We ran PBEsol on Ga2LaNiRu (P4/nmm, #129) and found that its lowest zone-centre optic mode frequency (negative when imaginary) is 26.59 cm⁻¹.
When Au substituting for Pt in RhPt2ZnO6 (Cmmm) (1 in 6) is calculated with BEEF-vdW (remark: doubtful: it includes the strain energy of another functional's geometry), the substitution energy E_sub is 1.99 eV.
When the (100) surface of Co3Fe5 (I4/mmm, #139) (film thickness 4.0 Å) is calculated with r2SCAN, the net spin moment is 2.49 μB per atom.
We ran LAK on a neutral vacant Au site in AuPtSc (I4mm, #107) (simulation box of 27 atoms) and found that its density of states N(E) averaged over approximately EF ± 0.4 eV is 0.440 states/eV per atom.